{"formula": "rhombohedral Sn4CuPd2", "sg": "R-3m, rhombohedral", "xc": "N12", "density of states N(E) averaged over approximately EF ± 0.2 eV [states/eV per atom]": 0.371}
{"formula": "hexagonal SnCu3", "sg": "P63/mmc, hexagonal", "case": "(0001) biaxial strain, ε = +1%", "xc": "WC", "density of states N(E) averaged over approximately EF ± 0.2 eV [states/eV per atom]": 0.289}
{"formula": "Sc2C", "sg": "P-3m1", "case": "+1% biaxial strain in the (0001) plane, other dimensions held", "xc": "HSE06", "density of states N(E) averaged over approximately EF ± 0.2 eV [states/eV per atom]": 0.549, "mean Fermi speed [10⁵ m/s]": 2.735, "strain energy Es [meV atom⁻¹]": 2.909, "⟨σ∥⟩ (tension positive) [GPa]": 2.550}
{"formula": "tetragonal Al4Ga3Sr2Si", "sg": "P-4m2, tetragonal", "xc": "r²SCAN", "density of states N(E) averaged over approximately EF ± 0.2 eV [states/eV per atom]": 0.202}
{"formula": "trigonal V2CN", "sg": "P3m1, trigonal", "case": "in the Ta2CN lattice", "xc": "PBEsol", "density of states N(E) averaged over approximately EF ± 0.2 eV [states/eV per atom]": 1.034, "mean Fermi speed [10⁵ m/s]": 1.863, "spin polarisation of the electronic states near the Fermi level [%]": 3.33, "maximum local spin moment [μ_B]": 1.040}
{"formula": "Cd4Bi2O", "sg": "I4/mmm", "xc": "r²SCAN", "density of states N(E) averaged over approximately EF ± 0.2 eV [states/eV per atom]": 0.258}
{"formula": "cubic GaMn2Ti", "sg": "Fm-3m, cubic", "case": "(001) biaxial strain, ε = +2.4%", "xc": "r2SCAN+rVV10", "remark": "doubtful", "density of states N(E) averaged over approximately EF ± 0.2 eV [states/eV per atom]": 0.735, "mean Fermi speed [10⁵ m/s]": 3.977, "spin polarisation of the electronic states near the Fermi level [%]": -27.34, "maximum local spin moment [μ_B]": 3.279, "strain energy Es [meV atom⁻¹]": 6.518, "⟨σ∥⟩ (tension positive) [GPa]": 3.118}
{"formula": "tetragonal NiRuW2", "sg": "P4/mmm, tetragonal", "xc": "revTPSS", "density of states N(E) averaged over approximately EF ± 0.2 eV [states/eV per atom]": 0.543, "mean Fermi speed [10⁵ m/s]": 5.246}
{"formula": "trigonal ZrPtSe3Te", "sg": "P3m1, trigonal", "xc": "vdW-DF3-opt2", "density of states N(E) averaged over approximately EF ± 0.2 eV [states/eV per atom]": 0.212}
{"formula": "orthorhombic CrV2Nb3", "sg": "Cmmm, orthorhombic", "xc": "vdW-DF3-opt2", "density of states N(E) averaged over approximately EF ± 0.2 eV [states/eV per atom]": 1.438}
{"formula": "orthorhombic SnFe5", "sg": "Cmmm, orthorhombic", "xc": "r2SCAN+rVV10", "density of states N(E) averaged over approximately EF ± 0.2 eV [states/eV per atom]": 0.571, "spin polarisation of the electronic states near the Fermi level [%]": -41.52, "maximum local spin moment [μ_B]": 2.883}
{"formula": "Rh3Si", "sg": "I4/mcm", "xc": "PBEsol", "density of states N(E) averaged over approximately EF ± 0.2 eV [states/eV per atom]": 0.828, "Hill-averaged shear modulus GH [GPa]": 102.1, "Hill-averaged Young's modulus [GPa]": 271.7, "elastic stiffness c11 [GPa]": 407.1, "elastic stiffness c12 [GPa]": 177.5, "elastic stiffness c13 [GPa]": 202.3}